DFT results

the Σ3 (22-1)/(001)[1-10] asymmetric tilt grain boundary in fcc Cu, pulled along its normal at 0 K with the lateral lattice held, 42-site bicrystal 2.5 Å across at its narrowest with boundaries 13 Å apart, 450 eV cutoff, strain counted from the clean bicrystal's length, tension positive
functional: PBEsol
remark: not fully relaxed
tensile stress at 20.25% strain: 14.8 GPa
tensile stress at 21% strain: 15.0 GPa